DFT results

crystal; space group; case; functional; remark; result
IrSi; Pnma; Ag migration by the vacancy mechanism, on Si's site, paired with a vacancy of Si, axes b < a < c; r2SCAN meta-GGA; this method missed its lab check; activation energy of diffusion at a fixed vacancy concentration 0.56 eV
non-crystalline In–Ga–Zn oxide with [In]:[Ga]:[Zn] = 1:3:2; -; "O atom (bonded to 1 In and 2 Ga; 2.64 Å from the defect) at an O vacancy holding one H (charge -1; as H on metal; the missing O was bonded to 2 In, 1 Ga and 1 Zn; nearest metals Ga at 2.1 Å, In at 2.2 Å, Zn at 2.2 Å, In at 2.4 Å and Zn at 3.2 Å)"; r2SCAN meta-GGA; "not checked against measurements; a learned potential made the glass; it may ionize in a larger cell; metals trap two of the electrons, and in HSE06 such forms are almost never as stable as charge +1; without the cell's charged background, about 0.2 eV higher per unit of positive charge; with the core hole its sign may differ"; "initial-state O 1s binding-energy shift (relative to its element's mean in the defect-free film) 0.24 eV; initial-state O 1s binding-energy shift (relative to the same atom without the defect) 0.04 eV"
cubic OsSi (osmium monosilicide); Pm3̄m, #221; suspended 0.94 nm diameter [100]-oriented nanowire, 16-atom Os₈Si₈ repeat unit; RPBE on rescaled r2SCAN geometries; this method missed its lab check on elements' work functions; work function 4.55 eV
antiferrodistortive strontium titanium trioxide; -; substitutional Mo on the Ti site (MoTi), charge +1, spin 1/2, about C1 symmetry, nucleus: Mo with 6 O at 1.86 to 2.02 Å, part of the defect and with the most spin; HSE06 hybrid DFT; some of the distortion may be the host's own; "net spin on the atom (in its Voronoi cell) 0.706 electrons; net s spin on the atom (in its PAW sphere) 0.003 electrons; net d spin on the atom (in its PAW sphere) 0.671 electrons; net f spin on the atom (in its PAW sphere) 0.001 electrons"
monoclinic P21/c ZrO₂ co-doped with Ga (9.38%) and V (9.38%) on the cation sublattice; -; zero external stress, random alloy modelled by one Zr₂₆Ga₃V₃O₆₄ SQS; DFT-LDA; not checked against measurements; "shortest edge of the pseudocubic cell 5.049 Å; middle edge of the pseudocubic cell 5.070 Å; longest edge of the pseudocubic cell 5.286 Å"
reaction Ir(MeCp)(chd)* + O* → Ir(cyclo[C(CH2)CHCHCHCH])(chd)* + OH* on Ir(211) precovered with 7.7 O per nm²; -; 1.82 nm² cell, chd: 1,3-cyclohexadiene; harmonic transition-state theory on r2SCAN+rVV10//rev-vdW-DF2; "the same calculation in rev-vdW-DF2 missed its lab check on clean surfaces' barriers; an adsorbate's ring lies on the surface, and has nearly left its metal; an adsorbed state may be short-lived; the barrier may be too low, as DFT didn't follow the whole path; may be too fast, as any rise to the separated fragments isn't counted"; "log10 of the forward rate constant in s⁻¹ (200 °C, per site at unit coverages) 5.3; log10 of the forward rate constant in s⁻¹ (300 °C, per site at unit coverages) 6.5; log10 of the forward rate constant in s⁻¹ (400 °C, per site at unit coverages) 7.3"
transition state of the gas-phase protolysis Ni(CH2CHCH2)Cp + H2O2 → Ni(OOH)Cp + CH3CHCH2; -; singlet reaction channel; ωB97X-D3(BJ); -; "magnitude of the imaginary frequency 1310 cm-1; total Hirshfeld charge on the first reactant's atoms 0.02 e"
surface reaction C₂H₅* + O* ⟶ CH₃CH* + OH* on the Rh(100) slab; -; -; optB88-vdW//rev-vdW-DF2; not checked against measurements; reaction energy (each species adsorbed separately) -0.27 eV
SiH₃CH₃* → CH₃* + SiH₃* on Br-precovered, Si-terminated Mo₃Si(110) (7.4 Br/nm²); -; A = 1.35 nm²; harmonic transition-state theory on r2SCAN+rVV10//rev-vdW-DF2; "the same calculation in rev-vdW-DF2 missed its lab check on clean surfaces' barriers; the layer rearranges into a higher form than its reference, and a lower one may exist; an adsorbed state may be short-lived"; log10 of the backward rate constant in s⁻¹ (300 °C, per site at unit coverages) 12.4
Ge(001)-(2×1), bare except at the reaction site; -; reaction I* + H* → HI(g) (recombinative desorption) at facing atoms of two dimer rows (Ge-I and Sn-H), surface supercell of 2.56 nm²; RPBE//r2SCAN+rVV10; "r2SCAN+rVV10 missed its lab check on barriers; no saddle was found"; activation barrier 0.85 eV
Si₃₀C₁₀O₅₅H₃₀ model of organosilicate glass (SiCOH) with a methyl-to-silicon ratio of 1:3; -; reaction Si-CH3 + HBr → Si-Br + CH4 of one molecule with one Si-CH3 bond, one site picked for a low-lying product, d(Si–C) = 1.84 Å, attacked Si bound to 3 O + 1 C, leaving C to 3 H + 1 Si, ∠Si–C–X = 111°, 111°, 111°; PBE0-D3(BJ) on r2SCAN+rVV10 geometries; "the same calculation in r2SCAN+rVV10 missed its lab check on reaction energies; the glass is a bond-switching model"; reaction energy (from the free gas and the empty glass, with the by-product removed to the gas, negative if favourable) -0.99 eV
cluster of 2 Zn atoms on a single layer of 1T-SnS₂; -; lowest-energy geometry found, no chemical reaction with the support; DFT (PBEsol); the same calculation in r2SCAN+rVV10 missed its lab check; "energy per atom relative to the bulk metal 0.78 eV; binding energy per atom against free atoms (positive if bound) 0.80 eV"
non-crystalline In–Ga–Zn oxide with [In]:[Ga]:[Zn] = 3:1:1; -; "In atom (bonded to 5 O; 3.70 Å from the defect) at interstitial H (charge -1; as H on metal; nearest metals Zn at 1.6 Å, In at 1.9 Å, In at 2.3 Å, Zn at 3.0 Å and Zn at 3.5 Å)"; r2SCAN meta-GGA; "not checked against measurements; a learned potential made the glass; usually not the lowest form at this charge; without the cell's charged background, about 0.2 eV higher per unit of positive charge; with the core hole its sign may differ"; "initial-state In 1s binding-energy shift (relative to its element's mean in the defect-free film) -0.14 eV; initial-state In 1s binding-energy shift (relative to the same atom without the defect) -0.09 eV"
pristine GaP(110); -; "reaction GeH4(g) → GeH3* + H* (dissociative adsorption; GeH3 goes to the Ga atom and H to the P atom) at two bonded surface atoms (bare Ga and bare P), simulation cell of area 1.25 nm²"; r2SCAN+rVV10; its k-points omit Γ, so the gap may be too wide; "highest occupied level of the slab (before the step, relative to vacuum) -5.79 eV; lowest unoccupied level of the slab (before the step, relative to vacuum) -3.92 eV"
NF3 adsorbed on bare β-Si3N4(0001); -; coverage 0.67 per nm², intact; RPBE-D3//r2SCAN+rVV10; "not checked against measurements; the surface is metastable, as it has a lower form; at best metastable, as a reacted form is lower in r2SCAN+rVV10"; adsorption energy (negative if bound) -0.27 eV
a free-standing (001) film of 2 cation layers cut from tetragonal (P42/nmc) ZrO2; -; indexed on a 3.6 × 3.6 × 5.2 Å cell, with 2 H2O taken up on each face per 26 Å² cell; r2SCAN+rVV10; "not checked against measurements; it may have no barrier to the lower form; sensitive to the arrangement of H; only metastable; the k-mesh can miss a band edge"; "ionisation energy (face with the higher vacuum level) 5.85 eV; ionisation energy (face with the lower vacuum level) 5.23 eV; electron affinity (face with the higher vacuum level) 1.57 eV; electron affinity (face with the lower vacuum level) 0.95 eV; computed band gap (counting any surface states) 4.27 eV"
β-gallium sesquioxide; -; substitutional S on the O site complexed with the O vacancy (SO–VO), at O sites with 3 Ga neighbors (average 1.91 Å) and 4 Ga neighbors (average 2.01 Å), spin moment 0 μB in the +2 charge state and 1 μB in the +1 charge state, with the +1 charge state in a metastable structure; DD-r2SCAN; one charge is never the lowest (negative U); "mass-weighted displacement ΔQ between the charge states (+2/+1) 2.98 amu^½ Å; largest displacement of an atom between the charge states (+2/+1) 0.18 Å"
reaction Zr(cyclo[CCHCHCHCH])CpCl2* → ZrCpCl2* + cyclo[CCHCHCHCH]* on Al-terminated D023-ZrAl3(110); -; -; r2SCAN+rVV10//rev-vdW-DF2; this method puts whole depositions too far uphill; reaction energy (each species adsorbed separately) -0.01 eV
3C-SiC; F-43m; B on Si's site next to B on Si's site, 3C polytype, charge -1, spin 1/2, about Cs symmetry, nucleus: Si with 4 C at 1.88 to 1.90 Å, 4.92 Å from the atom with the most spin, mean of 2 alike; PBEsol on HSE06 geometries; the isotropic part lacks core polarization; "isotropic ²⁹Si hyperfine coupling a -10.4 MHz; axial ²⁹Si hyperfine coupling b (A∥ = a + 2b) -2.35 MHz"
TaF₅(ads) → TaF₄(ads) + F(ads) on TaSi₂(101̄2) (Si termination, Cl precoverage 7.9 nm⁻²); -; A = 1.53 nm²; harmonic transition-state theory on rev-vdW-DF2; "this method missed its lab check on clean surfaces' barriers; the surface itself rearranges; the layer rearranges into a lower form than its reference; counts from the reactant's rearranged layer; the top may be too high, as its layer is in a higher form than the reactant's; may include a further rebuilding of the surface; may be too fast, as any rise to the separated fragments isn't counted"; "log10 of the forward rate constant in s⁻¹ (200 °C) -7.7; log10 of the forward rate constant in s⁻¹ (300 °C) -4.4; log10 of the forward rate constant in s⁻¹ (400 °C) -2.0"
ordered Hf₀.₅Zr₀.₅O₂; Pc, #7; substitutional Cr on the Hf site (CrHf), polar orthorhombic phase, Hf and Zr in alternate (001) planes, charge +1, spin 1/2, about C1 symmetry, nucleus: O with 1 Cr at 1.86 Å and 2 Zr at 2.10 to 2.21 Å, 1.86 Å from the atom with the most spin; HSE06 hybrid DFT; may be spin-contaminated; "principal ¹⁷O hyperfine value (smallest in size) 4.44 MHz; principal ¹⁷O hyperfine value (middle in size) 15.6 MHz; principal ¹⁷O hyperfine value (largest in size) -18.2 MHz; core-polarization part of the isotropic ¹⁷O hyperfine coupling 2.29 MHz"
wurtzite AlN; P63mc; Os on Al's site, net spin 2 μB at charge +3 and 1 μB at charge +2; HISS; such values missed their lab check; "relaxation energy (charge +3, from the geometry of charge +2) 0.76 eV; Huang Rhys factor (charge +3, from the geometry of charge +2) 17; effective phonon energy (charge +3, along the +3/+2 configuration coordinate) 36 meV; relaxation energy (charge +2, from the geometry of charge +3) 0.77 eV; Huang Rhys factor (charge +2, from the geometry of charge +3) 17; effective phonon energy (charge +2, along the +3/+2 configuration coordinate) 37 meV"
perovskite CaTiO3 with 4 Na for Ca and 4 Ta for Ti in 8 formula units; -; one quasi-random cell, stress-free, space group P1, pseudocubic axes a ≤ b ≤ c, single domain at 0 K and fixed strain; DFT-LDA; "the same calculation in r2SCAN+rVV10 missed its lab check; the perovskite cell's tilts and polarity may come from its cation order; the cell is polar, so this may be a frozen ferroelectric's response; r2SCAN+rVV10 overestimates undoped CaTiO3's permittivity"; "lowest principal static permittivity 67.9; middle principal static permittivity 88.7; highest principal static permittivity 92.5"
clean InP(110) surface; -; "etch step *PH + HCl(g) → Cl (on 1 In) + *PH-H (HCl splitting its H-Cl bond; once the site has reacted with 1 HCl), in-plane cell area of 1.47 nm²"; HSE06-D3(BJ)//r2SCAN+rVV10; "not checked against measurements; a barrierless path may exist"; "activation barrier (from the adsorbed state) 0.90 eV; transition-state energy (relative to the separated reactants) 0.05 eV; reverse barrier 0.58 eV"